Computed values

freestanding HfO2 membrane with (101) faces and 5 cation layers, derived from the tetragonal P42/nmc polymorph, 2 oxygen per 45 Å² of each face exchanged for 2 fluorine apiece, indices for lattice parameters 3.6, 3.6 and 5.2 Å / one-shot HSE06 on r²SCAN+rVV10 orbitals and geometries (remark: not checked against measurements; it may have no barrier to the lower form; only metastable; the k-mesh can miss a band edge) / E_vac − E_CBM(bulk) averaged over both faces 3.57 eV
wurtzite GaN (No. 186), B on the Ga site next to F on the N site, charge +2, atom: B with 3 N at 1.52 to 1.53 Å, part of the defect / HSE06 ΔSCF on r²SCAN geometries (remark: such values missed their lab check, which had only other elements) / B 1s core-level shift with respect to B_Ga in the 0 charge state 0.76 eV
amorphous SiO2 with 4.1 OH per nm², reaction O-[C4H12NSi]* + Mo(NtBu)2(NMe2)2 → O-Mo(NtBu)2(NMe2)* + [C4H12NSi]NMe2 (Mo(NtBu)2(NMe2)2 = bis(tert-butylimido)bis(dimethylamido)molybdenum) at a full inhibitor layer of bis(dimethylamino)dimethylsilane (bound by SiMe2(NMe2)2 + H* → SiC4H12N* + C2H7N; 2.1 per nm²), less one molecule per cell,, 1.45 nm² cell, gas at 10 Pa / transition-state theory on ωB97M-V//r²SCAN+rVV10 (remark: not checked against measurements; one patch of a glass that a learned potential made; the reference layer relaxed to a lower form; the slab has a lower form; with estimated vibrations) / log10(k/s⁻¹) from the adsorbed state at 250 °C -6.5
H-terminated Si(001)-(2×1) under +3.0% biaxial strain, reaction SiH4(g) + H* → SiH3* + H2(g) (exchange with a surface group; the molecule's Si atom gives one of its own H atoms to the leaving group, and takes the surface's) at a surface Si atom, 2.51 nm² surface cell / r²SCAN+rVV10 / zero-point vibrational energy (ZPVE) correction to the barrier height, measured from the adsorbed state -0.11 eV / zero-point energy correction to the transition-state energy relative to the separated reactants -0.07 eV / ZPE correction to the adsorption energy of the unreacted adsorbed state 0.04 eV / zero-point energy correction to the reaction energy from the separated reactants to the separated products -0.10 eV
H2O adsorbed on the clean Mo(110) surface, 0.89 intact molecules per nm² / vdW-DF2 (remark: at best metastable, as a reacted form is lower in r2SCAN+rVV10) / length of the shortest adsorbate-to-surface O-Mo bond 2.41 angstrom
amorphous In-Zn oxide (In:Zn = 2:1), O atom (bonded to 3 In; 3.85 Å from the defect) at interstitial H (charge -1; as H on metal; nearest metals Zn at 1.7 Å, In at 1.8 Å, Zn at 3.0 Å, In at 3.2 Å and In at 3.3 Å) / HSE06 on r²SCAN geometries (remark: such values missed their lab check; a learned potential made the glass; usually not the lowest form at this charge) / ¹⁷O quadrupolar coupling constant C_Q 2.82 MHz
(O2)_i in a-InGaZnO4, averaged over sites lining the voids / DD-PBE0 (remark: a learned potential made the glass; not checked against measurements, and a related check on crystals missed) / effective correlation energy U 0.38 eV
gas-phase reaction SnI → Sn + I / a collision-limit estimate on ωB97M-V//PBE0-D3(BJ) (remark: not checked against measurements; spin-orbit coupling is treated only roughly) / maximum possible log10 k∞ at 200 °C, k∞ in s⁻¹ -12.8 / maximum possible log10 k∞ at 300 °C, k∞ in s⁻¹ -8.2 / maximum possible log10 k∞ at 400 °C, k∞ in s⁻¹ -4.9
the aqueous oxidation of the Ge-Ge bond of Ge(SiH3)2(OH)-GeH3 (a cluster model of SiGe) by H2O2, 3 further explicit waters, etchant at 1 mol/L, one-step oxidation / r²SCAN-D4/SMD//B3LYP-D4 (remark: this method missed its lab check; the change with temperature is unreliable; B3LYP-D4 and ωB97M-V disagree, so the saddle may be misplaced; ωB97M-V's barriers for Ge and SiGe are far above those from measured etch rates) / common logarithm of the transition-state theory (TST) rate per bond per second in 1 molar etchant at 80 °C -2.4
clean (110) facet of W, reaction Mo(cht)(CO)3 → C10H7MoO3* + H* (by C-H scission; Mo(cht)(CO)3 = tricarbonyl(cycloheptatriene)molybdenum) at a full inhibitor layer of 3-hexyne (bound by hexyne → C6H9* + ½ H2; 3.4 per nm²), less one molecule per cell,, 1.48 nm² supercell / rev-vdW-DF2//r²SCAN+rVV10 (remark: not checked against measurements; other bonds change too; the top may be a constrained point on the way into the layer) / ΔETS (vs. separated reactants) 0.82 eV / shift of the transition-state energy by the inhibitor, inhibited less uninhibited surface, each at its best site 6.07 eV
decomposition of chemisorbed or physisorbed CH3 to surface-bound CH2 and H on Al/Rh-terminated RhAl(110) / harmonic transition-state theory on rev-vdW-DF2 (remark: this method missed its lab check on barriers) / decadic logarithm of the forward rate coefficient in s⁻¹ at 200 °C 7.1 / decadic logarithm of the forward rate coefficient in s⁻¹ at 300 °C 8.1 / decadic logarithm of the forward rate coefficient in s⁻¹ at 400 °C 8.9 / log10(k_rev/s⁻¹) at 300 °C, per site at unit coverages 9.6
gaseous Te(SiMe3)F, name: fluoro(trimethylsilyl)tellurium / binary-encounter-Bethe (BEB) theory on Hartree-Fock orbitals with an ωB97M-V threshold (remark: not checked against measurements) / peak electron-impact total ionization cross section (TICS) 17.2 Å² / electron impact energy at maximum σ_ion 70 eV